triclinic SeS5 [P1] / MACE-MPA-0+D3(BJ) (machine-learned potential) (remark: doubtful: it relaxed to a cell whose proportions differ from the given one's by over 8%) / ΔHf: 0.0 eV atom⁻¹
vacancy-ordered double perovskite Cs2SnBr6 [Fm-3m] / DFT (LDA) / ΔHf: -1.6 eV atom⁻¹
trigonal Sc3In5BAl3N12 [P31m] / r2SCAN+D3(BJ)-ATM / ΔHf: -0.9 eV atom⁻¹
cubic lanthanum gallium bromide (La3GaBr3) [Pm-3m] / DFT-PBE / ΔHf: -1.5 eV atom⁻¹
Sn2Si5C [P-42m] / DFT-PBE / ΔHf: 0.4 eV atom⁻¹
1T-TiSe2 [P-3m1] / PET-OMat-S (machine-learned potential) (remark: doubtful: it includes the strain energy of another functional's geometry) / ΔHf: -1.1 eV atom⁻¹
orthorhombic cesium lead oxide (Cs2PbO3) [Cmcm] / SevenNet-0 (machine-learned potential) / ΔHf: -1.2 eV atom⁻¹
orthorhombic K4Na4O2ICl3 [Amm2] / DFT (LDA) (remark: doubtful: it includes the strain energy of another functional's geometry) / ΔHf: -1.6 eV atom⁻¹